Relaxed structures from a DFT study of H at the Σ13 (510)[001] symmetric tilt grain boundary in bcc W

They can include metastable forms and reference structures, such as a clean host or a free molecule. Learned potentials proposed many of the starting structures, and made any amorphous part.

A slab (1 H and 125 W atoms), relaxed in r2SCAN with the first 18 atoms held:
126
Lattice="4.7535 8.0794 0 -4.7535 8.0794 0 0 0 38.36" pbc="T T F"
W -2.377 4.613 16.933
W 0.791 4.613 16.933
W -0.793 12.692 16.933
W -2.377 7.829 17.267
W 0.791 7.829 17.267
W 3.96 7.829 17.267
W -0.793 2.79 18.548
W -2.377 10.868 18.548
W 0.791 10.869 18.548
W -0.793 6.005 18.559
W 2.375 6.005 18.559
W 0.791 14.084 18.559
W -2.377 7.837 19.839
W 0.791 7.836 19.839
W 3.96 7.837 19.839
W -2.377 4.613 20.189
W 0.791 4.613 20.189
W -0.793 12.692 20.189
W -0.799 8.295 6.496
W 2.39 8.291 6.496
W -3.971 8.42 6.507
W 0.824 3.194 7.037
W -0.944 11.597 7.093
W 2.496 11.586 7.099
W -2.367 6.55 7.543
W 0.791 6.577 7.521
W -0.804 14.622 7.545
W 0.793 9.656 8.106
W -0.818 1.556 8.167
W -2.348 9.626 8.173
W 0.793 12.726 8.748
W -0.784 4.662 8.775
W 2.363 4.665 8.785
W -3.963 7.743 9.42
W -0.777 7.745 9.426
W 2.362 7.748 9.424
W 0.792 2.781 10.066
W -0.788 10.873 10.065
W 2.372 10.873 10.068
W -2.377 5.887 10.653
W 0.79 5.894 10.668
W -0.793 13.968 10.656
W -2.374 9.005 11.262
W 0.792 9.016 11.257
W 3.957 9.006 11.261
W -0.795 4.03 11.902
W -2.376 12.11 11.902
W 0.792 12.114 11.9
W -3.962 7.146 12.509
W -0.792 7.145 12.509
W 2.375 7.145 12.508
W 0.791 2.179 13.167
W -0.793 10.259 13.168
W 2.376 10.259 13.169
W -2.377 5.271 13.761
W 0.792 5.27 13.768
W -0.794 13.351 13.763
W -2.378 8.412 14.336
W 0.792 8.412 14.334
W 3.961 8.412 14.336
W -0.793 3.418 15.049
W -2.377 11.498 15.049
W 0.791 11.498 15.049
W -0.793 6.504 15.552
W 2.376 6.504 15.552
W 0.792 14.583 15.552
W 0.792 1.623 16.308
W -0.793 9.703 16.309
W 2.376 9.704 16.309
W 0.791 1.627 20.809
W -0.794 9.706 20.811
W 2.375 9.706 20.808
W -0.794 6.516 21.56
W 2.375 6.516 21.56
W 0.791 14.596 21.561
W -0.794 3.425 22.068
W -2.378 11.504 22.063
W 0.79 11.506 22.068
W -2.378 8.419 22.775
W 0.791 8.419 22.773
W 3.96 8.419 22.771
W -2.378 5.278 23.351
W 0.79 5.28 23.353
W -0.794 13.36 23.354
W 0.79 2.188 23.959
W -0.794 10.268 23.961
W 2.376 10.269 23.955
W -3.963 7.154 24.609
W -0.796 7.154 24.603
W 2.373 7.159 24.609
W -0.793 4.042 25.209
W 2.376 4.043 25.198
W 0.792 12.121 25.206
W 0.787 9.021 25.841
W 3.959 9.021 25.84
W -2.378 9.024 25.852
W -2.378 5.914 26.458
W 0.794 5.909 26.465
W -0.794 13.987 26.47
W 0.8 2.796 27.079
W -0.802 10.881 27.086
W 2.369 10.883 27.072
W -3.962 7.768 27.695
W -0.805 7.769 27.688
W 2.374 7.765 27.693
W 2.379 4.65 28.293
W -0.793 4.661 28.301
W 0.783 12.759 28.291
W -0.793 1.546 28.926
W 0.773 9.624 28.928
W -2.365 9.634 28.989
W 0.781 6.542 29.59
W -2.38 6.552 29.614
W -0.791 14.612 29.612
W 0.823 3.42 30.181
W -0.78 11.53 30.231
W 2.377 11.534 30.154
W -4.077 8.438 30.728
W -0.736 8.435 30.773
W 2.352 8.431 30.771
W -0.696 5.08 31.318
W 2.287 5.338 31.255
W 0.914 13.373 31.268
W -0.913 2.262 31.833
W 0.807 10.151 31.862
H -0.528 9.04 32.578

A slab (1 H and 126 W atoms), relaxed in r2SCAN with the first 18 atoms held:
127
Lattice="4.7535 8.0794 0 -4.7535 8.0794 0 0 0 38.36" pbc="T T F"
W -2.377 4.613 16.933
W 0.791 4.613 16.933
W -0.793 12.692 16.933
W -2.377 7.829 17.267
W 0.791 7.829 17.267
W 3.96 7.829 17.267
W -0.793 2.79 18.548
W -2.377 10.868 18.548
W 0.791 10.869 18.548
W -0.793 6.005 18.559
W 2.375 6.005 18.559
W 0.791 14.084 18.559
W -2.377 7.837 19.839
W 0.791 7.836 19.839
W 3.96 7.837 19.839
W -2.377 4.613 20.189
W 0.791 4.613 20.189
W -0.793 12.692 20.189
H 0.791 5.169 6.128
W -0.823 8.346 6.509
W 2.407 8.348 6.508
W -3.964 8.352 6.512
W 0.791 3.542 7.088
W -0.634 11.479 7.086
W 2.219 11.466 7.085
W 0.791 6.521 7.42
W -2.385 6.573 7.545
W -0.786 14.649 7.546
W -0.796 1.585 8.138
W -2.374 9.664 8.136
W 0.79 9.607 8.171
W -0.805 4.656 8.774
W 2.388 4.656 8.774
W 0.792 12.749 8.8
W -0.805 7.74 9.423
W 2.387 7.74 9.422
W -3.962 7.762 9.421
W 0.792 2.795 10.062
W -0.79 10.866 10.069
W 2.373 10.865 10.069
W 0.791 5.893 10.629
W -2.378 5.897 10.668
W -0.792 13.976 10.668
W -2.379 9.015 11.26
W 0.791 9.001 11.261
W 3.962 9.015 11.261
W -0.79 4.036 11.901
W 2.373 4.036 11.901
W 0.791 12.112 11.908
W -3.962 7.149 12.507
W -0.793 7.146 12.51
W 2.376 7.147 12.51
W 0.791 2.181 13.168
W -0.793 10.26 13.167
W 2.376 10.26 13.168
W -2.377 5.271 13.767
W 0.791 5.272 13.756
W -0.794 13.351 13.767
W -2.377 8.413 14.335
W 0.791 8.412 14.338
W 3.96 8.413 14.335
W -0.793 3.42 15.049
W -2.378 11.499 15.049
W 0.791 11.498 15.051
W -0.793 6.504 15.553
W 2.375 6.504 15.553
W 0.791 14.585 15.551
W 0.791 1.624 16.308
W -0.793 9.703 16.308
W 2.376 9.703 16.308
W 0.791 1.625 20.809
W -0.793 9.705 20.812
W 2.376 9.704 20.809
W -0.793 6.515 21.559
W 2.375 6.515 21.561
W 0.792 14.595 21.561
W -0.793 3.424 22.067
W -2.378 11.504 22.066
W 0.791 11.504 22.065
W -2.378 8.417 22.772
W 0.791 8.418 22.773
W 3.96 8.416 22.772
W -2.378 5.278 23.351
W 0.791 5.278 23.351
W -0.793 13.358 23.351
W 0.79 2.188 23.958
W -0.793 10.267 23.961
W 2.377 10.267 23.959
W -3.962 7.155 24.612
W -0.793 7.153 24.605
W 2.375 7.155 24.611
W -0.793 4.038 25.207
W 2.375 4.04 25.206
W 0.792 12.118 25.204
W -2.377 9.019 25.84
W 0.79 9.019 25.842
W 3.961 9.019 25.841
W -2.38 5.904 26.46
W 0.792 5.904 26.459
W -0.793 13.989 26.463
W 0.795 2.792 27.083
W -0.792 10.886 27.089
W 2.373 10.874 27.084
W -3.962 7.763 27.707
W -0.797 7.772 27.689
W 2.376 7.765 27.703
W -0.793 4.652 28.299
W 2.382 4.667 28.302
W 0.786 12.746 28.295
W -0.796 1.536 28.94
W -2.358 9.616 28.93
W 0.777 9.62 28.934
W -2.37 6.536 29.583
W 0.772 6.542 29.565
W -0.791 14.598 29.616
W 0.826 3.41 30.171
W -0.789 11.523 30.248
W 2.35 11.506 30.183
W -3.95 8.423 30.812
W -0.795 8.45 30.84
W 2.362 8.408 30.81
W -0.728 5.038 31.339
W 2.184 5.408 31.276
W 0.921 13.467 31.261
W -0.812 2.242 31.854
W -2.381 10.172 31.86
W 0.809 10.162 31.86

A slab (1 H and 126 W atoms), relaxed in r2SCAN with the first 18 atoms held:
127
Lattice="4.7535 8.0794 0 -4.7535 8.0794 0 0 0 38.36" pbc="T T F"
W -2.377 4.613 16.933
W 0.791 4.613 16.933
W -0.793 12.692 16.933
W -2.377 7.829 17.267
W 0.791 7.829 17.267
W 3.96 7.829 17.267
W -0.793 2.79 18.548
W -2.377 10.868 18.548
W 0.791 10.869 18.548
W -0.793 6.005 18.559
W 2.375 6.005 18.559
W 0.791 14.084 18.559
W -2.377 7.837 19.839
W 0.791 7.836 19.839
W 3.96 7.837 19.839
W -2.377 4.613 20.189
W 0.791 4.613 20.189
W -0.793 12.692 20.189
H -2.377 8.502 5.255
W -3.879 8.317 6.452
W -0.876 8.316 6.452
W 2.375 8.305 6.509
W 0.752 3.448 7.116
W 2.377 11.442 7.111
W -0.754 11.528 7.116
W 0.781 6.562 7.532
W -0.782 14.642 7.532
W -2.378 6.548 7.578
W -0.782 1.566 8.131
W 0.78 9.646 8.13
W -2.377 9.661 8.153
W -0.79 4.647 8.772
W 2.376 4.655 8.764
W 0.788 12.726 8.771
W 2.376 7.749 9.421
W -3.962 7.752 9.414
W -0.793 7.753 9.414
W 0.789 2.791 10.079
W -0.791 10.87 10.079
W 2.376 10.864 10.082
W -2.378 5.897 10.666
W 0.793 5.891 10.655
W -0.794 13.97 10.654
W -2.377 9.014 11.262
W 0.792 9.008 11.255
W 3.959 9.008 11.255
W -0.794 4.034 11.901
W -2.377 12.115 11.901
W 0.792 12.113 11.901
W -3.963 7.147 12.506
W -0.792 7.147 12.506
W 2.376 7.147 12.509
W 0.792 2.18 13.172
W -0.793 10.259 13.172
W 2.376 10.259 13.173
W -2.378 5.272 13.766
W 0.791 5.272 13.763
W -0.793 13.351 13.763
W -2.378 8.412 14.336
W 0.791 8.412 14.334
W 3.96 8.412 14.334
W -0.793 3.419 15.049
W -2.378 11.498 15.048
W 0.791 11.498 15.049
W -0.793 6.504 15.551
W 2.376 6.503 15.553
W 0.791 14.583 15.551
W 0.791 1.624 16.311
W -0.793 9.703 16.311
W 2.376 9.703 16.311
W 0.792 1.625 20.809
W -0.793 9.704 20.812
W 2.376 9.704 20.81
W -0.793 6.515 21.559
W 2.376 6.515 21.561
W 0.792 14.595 21.561
W -0.793 3.424 22.066
W -2.377 11.504 22.066
W 0.792 11.504 22.065
W -2.377 8.417 22.772
W 0.792 8.418 22.773
W 3.961 8.416 22.772
W -2.377 5.278 23.351
W 0.792 5.278 23.35
W -0.792 13.358 23.35
W 0.792 2.188 23.958
W -0.792 10.267 23.961
W 2.378 10.267 23.959
W -3.96 7.154 24.612
W -0.792 7.153 24.605
W 2.377 7.155 24.61
W -0.792 4.038 25.207
W 2.377 4.039 25.206
W 0.793 12.118 25.203
W -2.375 9.019 25.84
W 0.792 9.019 25.842
W 3.962 9.019 25.841
W -2.379 5.904 26.46
W 0.794 5.904 26.459
W -0.791 13.989 26.463
W 0.797 2.791 27.083
W -0.79 10.886 27.089
W 2.375 10.874 27.084
W -3.961 7.762 27.708
W -0.795 7.772 27.689
W 2.378 7.765 27.703
W -0.79 4.652 28.299
W 2.384 4.667 28.302
W 0.788 12.745 28.295
W -0.794 1.536 28.94
W -2.356 9.616 28.93
W 0.779 9.621 28.935
W -2.369 6.536 29.584
W 0.773 6.542 29.565
W -0.789 14.597 29.616
W 0.828 3.409 30.171
W -0.786 11.522 30.248
W 2.352 11.507 30.184
W -3.949 8.424 30.812
W -0.793 8.449 30.839
W 2.365 8.408 30.811
W -0.721 5.039 31.337
W 2.185 5.407 31.276
W 0.919 13.465 31.261
W -0.811 2.238 31.854
W -2.377 10.172 31.86
W 0.812 10.162 31.86

A slab (1 H and 126 W atoms), relaxed in r2SCAN with the first 18 atoms held:
127
Lattice="4.7535 8.0794 0 -4.7535 8.0794 0 0 0 38.36" pbc="T T F"
W -2.377 4.613 16.933
W 0.791 4.613 16.933
W -0.793 12.692 16.933
W -2.377 7.829 17.267
W 0.791 7.829 17.267
W 3.96 7.829 17.267
W -0.793 2.79 18.548
W -2.377 10.868 18.548
W 0.791 10.869 18.548
W -0.793 6.005 18.559
W 2.375 6.005 18.559
W 0.791 14.084 18.559
W -2.377 7.837 19.839
W 0.791 7.836 19.839
W 3.96 7.837 19.839
W -2.377 4.613 20.189
W 0.791 4.613 20.189
W -0.793 12.692 20.189
H 0.791 7.385 5.698
W -0.847 8.262 6.477
W 2.43 8.261 6.478
W -3.961 8.455 6.516
W 0.792 3.197 7.038
W -0.907 11.579 7.101
W 2.49 11.578 7.101
W 0.792 6.554 7.508
W -2.37 6.54 7.553
W -0.8 14.618 7.553
W 0.792 9.655 8.099
W -0.818 1.562 8.178
W -2.352 9.642 8.178
W -0.787 4.658 8.779
W 2.369 4.658 8.779
W 0.791 12.723 8.755
W -3.962 7.747 9.423
W -0.778 7.745 9.418
W 2.361 7.745 9.418
W 0.791 2.785 10.074
W -0.785 10.872 10.07
W 2.368 10.871 10.07
W -2.376 5.888 10.656
W 0.791 5.899 10.657
W -0.794 13.968 10.656
W -2.373 9.007 11.262
W 0.791 9.015 11.254
W 3.956 9.007 11.262
W -0.794 4.033 11.903
W -2.376 12.112 11.903
W 0.791 12.115 11.902
W -3.962 7.147 12.509
W -0.791 7.145 12.506
W 2.374 7.145 12.506
W 0.791 2.179 13.169
W -0.793 10.259 13.169
W 2.375 10.259 13.169
W -2.377 5.272 13.763
W 0.791 5.27 13.767
W -0.794 13.351 13.763
W -2.378 8.412 14.337
W 0.791 8.411 14.334
W 3.961 8.412 14.337
W -0.793 3.418 15.05
W -2.377 11.498 15.05
W 0.791 11.498 15.051
W -0.793 6.504 15.552
W 2.375 6.504 15.552
W 0.791 14.583 15.552
W 0.791 1.623 16.31
W -0.793 9.703 16.309
W 2.375 9.703 16.309
W 0.791 1.625 20.81
W -0.793 9.705 20.812
W 2.375 9.704 20.809
W -0.794 6.515 21.559
W 2.375 6.515 21.561
W 0.791 14.595 21.561
W -0.794 3.424 22.067
W -2.378 11.505 22.066
W 0.791 11.505 22.066
W -2.378 8.418 22.772
W 0.79 8.418 22.773
W 3.96 8.417 22.772
W -2.378 5.278 23.351
W 0.791 5.278 23.351
W -0.794 13.358 23.35
W 0.789 2.188 23.958
W -0.794 10.267 23.961
W 2.376 10.268 23.958
W -3.963 7.155 24.612
W -0.794 7.154 24.605
W 2.374 7.155 24.611
W -0.794 4.039 25.207
W 2.374 4.04 25.206
W 0.791 12.119 25.205
W -2.378 9.02 25.841
W 0.789 9.02 25.842
W 3.959 9.02 25.841
W -2.381 5.905 26.459
W 0.792 5.904 26.459
W -0.794 13.989 26.463
W 0.794 2.793 27.083
W -0.794 10.887 27.089
W 2.371 10.874 27.084
W -3.964 7.764 27.706
W -0.796 7.773 27.688
W 2.375 7.765 27.704
W -0.794 4.653 28.299
W 2.381 4.668 28.301
W 0.784 12.747 28.298
W -0.796 1.537 28.941
W -2.361 9.618 28.931
W 0.774 9.62 28.933
W -2.368 6.539 29.577
W 0.773 6.542 29.569
W -0.793 14.598 29.617
W 0.822 3.415 30.174
W -0.792 11.524 30.249
W 2.346 11.502 30.179
W -3.951 8.419 30.812
W 2.361 8.412 30.811
W -0.796 8.452 30.84
W -0.763 5.034 31.34
W 2.193 5.404 31.273
W 0.942 13.476 31.266
W -0.804 2.245 31.855
W -2.387 10.171 31.86
W 0.805 10.165 31.86

A slab (126 W atoms), relaxed in r2SCAN with the first 18 atoms held:
126
Lattice="4.7535 8.0794 0 -4.7535 8.0794 0 0 0 38.36" pbc="T T F"
W -2.377 4.613 16.933
W 0.791 4.613 16.933
W -0.793 12.692 16.933
W -2.377 7.829 17.267
W 0.791 7.829 17.267
W 3.96 7.829 17.267
W -0.793 2.79 18.548
W -2.377 10.868 18.548
W 0.791 10.869 18.548
W -0.793 6.005 18.559
W 2.375 6.005 18.559
W 0.791 14.084 18.559
W -2.377 7.837 19.839
W 0.791 7.836 19.839
W 3.96 7.837 19.839
W -2.377 4.613 20.189
W 0.791 4.613 20.189
W -0.793 12.692 20.189
W -0.805 8.292 6.497
W 2.383 8.294 6.497
W -3.957 8.42 6.507
W 0.771 3.193 7.037
W -0.921 11.589 7.098
W 2.521 11.596 7.095
W -2.367 6.545 7.545
W 0.791 6.578 7.521
W -0.805 14.629 7.544
W 0.79 9.657 8.106
W -0.822 1.549 8.172
W -2.352 9.633 8.168
W 0.79 12.727 8.748
W -0.781 4.665 8.783
W 2.366 4.663 8.778
W -3.962 7.744 9.42
W -0.779 7.747 9.424
W 2.359 7.746 9.425
W 0.791 2.781 10.066
W -0.789 10.873 10.067
W 2.371 10.873 10.066
W -2.378 5.889 10.655
W 0.792 5.895 10.668
W -0.794 13.967 10.654
W -2.375 9.006 11.262
W 0.791 9.016 11.257
W 3.956 9.005 11.262
W -0.795 4.031 11.903
W -2.376 12.11 11.902
W 0.791 12.115 11.9
W -3.963 7.146 12.509
W -0.792 7.145 12.508
W 2.374 7.145 12.509
W 0.791 2.179 13.167
W -0.793 10.259 13.169
W 2.375 10.259 13.168
W -2.377 5.271 13.763
W 0.791 5.27 13.768
W -0.794 13.351 13.762
W -2.379 8.412 14.336
W 0.791 8.413 14.334
W 3.961 8.412 14.336
W -0.793 3.419 15.05
W -2.378 11.498 15.049
W 0.791 11.499 15.05
W -0.793 6.504 15.552
W 2.375 6.504 15.552
W 0.791 14.583 15.552
W 0.791 1.623 16.308
W -0.793 9.703 16.309
W 2.375 9.703 16.309
W 0.791 1.625 20.809
W -0.793 9.704 20.812
W 2.376 9.704 20.809
W -0.793 6.515 21.559
W 2.375 6.515 21.561
W 0.792 14.595 21.561
W -0.793 3.424 22.067
W -2.378 11.504 22.066
W 0.791 11.504 22.065
W -2.377 8.417 22.772
W 0.791 8.418 22.773
W 3.961 8.416 22.772
W -2.378 5.278 23.351
W 0.791 5.278 23.351
W -0.793 13.358 23.351
W 0.79 2.188 23.958
W -0.793 10.267 23.961
W 2.377 10.267 23.959
W -3.962 7.155 24.612
W -0.793 7.153 24.605
W 2.375 7.155 24.611
W -0.793 4.038 25.207
W 2.375 4.039 25.206
W 0.792 12.118 25.204
W -2.376 9.019 25.84
W 0.79 9.019 25.842
W 3.961 9.019 25.841
W -2.38 5.904 26.46
W 0.793 5.904 26.459
W -0.792 13.989 26.463
W 0.796 2.791 27.083
W -0.792 10.886 27.089
W 2.373 10.874 27.084
W -3.962 7.762 27.708
W -0.796 7.772 27.689
W 2.377 7.765 27.703
W -0.792 4.652 28.299
W 2.382 4.667 28.302
W 0.786 12.746 28.296
W -0.796 1.536 28.94
W -2.358 9.616 28.931
W 0.777 9.62 28.935
W -2.369 6.536 29.582
W 0.773 6.542 29.566
W -0.791 14.598 29.616
W 0.826 3.41 30.171
W -0.789 11.522 30.248
W 2.35 11.506 30.183
W -3.95 8.422 30.812
W -0.795 8.45 30.84
W 2.363 8.409 30.811
W -0.731 5.037 31.339
W 2.185 5.406 31.275
W 0.924 13.468 31.262
W -0.81 2.243 31.854
W -2.381 10.171 31.86
W 0.809 10.162 31.86
